With SCAN, we obtain for trigonal SnSr2Te3 (P-3m1) a m_e* of 0.25 m_e.

Calculations on rhombohedral Zn6HgTe7 (R3m) with mTASK yield a m_e* of 0.14 m_e.

Calculations on Ga5N2P2As (Imm2) with r2SCAN yield a m_e* of 0.11 m_e.

Calculations on C6N4 (P21/c) (-0.8% biaxial strain in the (010) plane) with rev-vdW-DF2 yield a m_e* of 1.44 m_e.

Calculations on Mg6SeS2Te3 (P31m) (+1% biaxial strain in the (0001) plane) with r2SCAN yield a m_e* of 0.25 m_e.

With r2SCAN+D3(BJ), we obtain for monoclinic MoW2S4Te2 (Cm) a m_e* of 0.66 m_e.

With r2SCAN, we obtain for pyrochlore Pt2Lu2O7 ((111) plane strained biaxially by -2.4%) a m_e* of 1.15 m_e.

Calculations on C14H8S6 (P21/c) (at 3 GPa) with r2SCAN+D4 yield a m_e* of 1.72 m_e.

With LDA, we obtain for CABB double perovskite ((001) plane strained biaxially by -1.2%) a m_e* of 0.27 m_e.

Calculations on orthorhombic Zn2SnCaO4 (Pmm2) with r2SCAN yield a m_e* of 0.57 m_e.

Calculations on triclinic C10H6Cl2N2S2 (P-1) (under 3 GPa pressure) with r2SCAN+D3(BJ) yield a m_e* of 0.76 m_e.

Calculations on monoclinic ThK4S4 (C2/m) with mBEEF yield a m_e* of 0.84 m_e.

With HSE12s, we obtain for orthorhombic Zn3PbS2Se2 (Pmm2) a m_e* of 0.46 m_e.

Calculations on orthorhombic cadmium hexafluorozirconate (Cmme) with WC yield a m_e* of 0.66 m_e.

Calculations on Na4MgSi2Se6 (C2) (-2% uniaxial strain along [100]) with MS1 yield a m_e* of 0.77 m_e.

Calculations on MgGeF6 (P-31c) with AM05 yield a m_e* of 0.62 m_e.

When unstrained Ge (Fd-3m) is measured, the electron mass is 1.64 m_e (heavy electrons (larger of two masses)). Calculations on germanium-III ((001) plane strained biaxially by +0.5%) with r2SCAN yield a m_e* of 0.10 m_e.

With r2SCAN+rVV10, we obtain for monoclinic CHN5O3 (Cc) (-2.4% [001] uniaxial strain, lateral dimensions fixed) (remark: doubtful) a m_e* of 7.22 m_e.

With LDA, we obtain for Mg3Cd2ZnSe6 (P-4m2) a m_e* of 0.13 m_e.

Calculations on triclinic Se2S (P1) (-3.6% (001) biaxial strain, out-of-plane dimension fixed) with r2SCAN+D3(BJ) yield a m_e* of 0.32 m_e.

With LDA, we obtain for trigonal Mg5Hg3S7Se (P3m1) (+2% (0001) biaxial strain, out-of-plane dimension fixed) a m_e* of 0.13 m_e.

With LDA, we obtain for monoclinic AsFCl2 (Cm) (remark: doubtful: it relaxed to a cell whose proportions differ from the given one's by over 8%) a m_e* of 0.73 m_e.

Calculations on tetragonal Al4InP4As (I-4) with rSCAN (remark: doubtful) yield a m_e* of 0.33 m_e.

With r2SCAN, we obtain for K2NiF4-type calcium orthogermanate (I4/mmm) ((001) plane strained biaxially by +1.5%) a m_e* of 0.43 m_e.

Calculations on monoclinic Na2CaI4 (C2/m) with WC (remark: doubtful) yield a m_e* of 0.78 m_e.

Calculations on trigonal V2MnBaK2O8 (P-3m1) with EV93 yield a m_e* of 1.88 m_e.

Calculations on Zn3CdGa2N2O4 (P1) (-1.5% uniaxial strain along [100]) with r2SCAN yield a m_e* of 0.16 m_e.

Calculations on tetragonal Ga2Sc2YN5 (I4/mmm) with r2SCAN (remark: doubtful) yield a m_e* of 0.43 m_e.

Calculations on triclinic selenium monosulfide (P1) with r2SCAN+D3(BJ) (remark: doubtful: it relaxed to a cell whose proportions differ from the given one's by over 8%) yield a m_e* of 0.94 m_e.

With rev-vdW-DF2, we obtain for triclinic PdP2F12 (P-1) (cell parameters taken from PdAs2F12) (remark: doubtful) a m_e* of 5.25 m_e.

Calculations on C18H4F4N4Se4 (P-1) with r2SCAN+D3(BJ) (remark: doubtful) yield a m_e* of 2.04 m_e.

Calculations on tetragonal SnRaLiNaTe4 (I-4) with r2SCAN yield a m_e* of 0.44 m_e.